First-principles data

Compound  Space group  Functional  Calculated density [g/cc]  Average nearest-neighbor distance [Å]  Cell length a [Å]  Lattice parameter c [Å]  Average of the 12 shortest interatomic distances from the Sn site [Å]
tetragonal Ni1 Pd6 Sn1  No. 123  r2SCAN  11.28  2.736  5.548  3.902  2.790